Compound & Symmetry & System & Functional & Remark & κ$_L$ along a in a single 100 nm grain [W/(m K)] & Single-grain lattice thermal conductivity κ$_l$ (b axis, 100 nm grain) [W/(m K)] & Lattice contribution to the thermal conductivity along c within one grain of size 100 nm [W/(m K)] \\
\hline
α-dicalcium diphosphate & - & at 300 K & r²SCAN & - & 1.3 & 1.2 & 1.2 \\
GdO$_2$ & C2/m & at 600 K & r²SCAN & - & 4.6 & 4.3 & 3.4 \\
CuSr$_2$F$_6$ & Cmce & at 300 K & r²SCAN & - & 1.8 & 2.1 & 2.0 \\
AlIn$_4$AgSe$_8$ & P-42m & at 300 K & r2SCAN+rVV10 & - & 1.5 & 1.5 & 0.46 \\
ordered MnSe$_{1.5}$S$_{0.5}$ & Pm & at 300 K & r2SCAN+rVV10 & metallic, and in good metals electrons carry most of the heat; the lattice part leaves out scattering by electrons, so may be too high & 12 & 15 & 1.1 \\
Se$_2$S & P2$_1$ & at 300 K & r2SCAN+rVV10 & - & 0.70 & 0.39 & 2.7 \\
FeBi$_3$O$_7$ & P2$_1$ & at 600 K & r2SCAN+U & - & 1.1 & 1.2 & 1.0 \\
MgSrBaP$_2$ & Cmc2$_1$ & at 600 K & r2SCAN+rVV10 & - & 1.7 & 0.87 & 1.2 \\
Ba3Ga3TaSi2O14 & P321 & at 300 K & r²SCAN & - & 1.7 & 1.7 & 2.7 \\
Ba$_3$Sb$_2$O & Pbam & at 300 K & r2SCAN+rVV10 & - & 0.87 & 0.69 & 1.2 \\
Hg$_3$AsS$_4$Cl & P6$_3$mc & at 300 K & r2SCAN+rVV10 & - & 0.57 & 0.57 & 0.33 \\
Al$_2$BiS$_4$ & P4/nnc & at 600 K & r²SCAN & - & 1.3 & 1.3 & 3.2 \\